Calculated properties

## Au2Br7Rb [C2/c, #15]
HSE06 results
computed min. direct gap: 1.65 eV

## Mg4Mn2As2Te3 [R-3m]
HSE06 results
computed min. direct gap: 1.92 eV

## AuK2P [Cmcm, #63]
HSE06 results
computed min. direct gap: 1.49 eV

## Cl5KSn2 [I4/mcm, #140]
HSE06 results
computed min. direct gap: 3.84 eV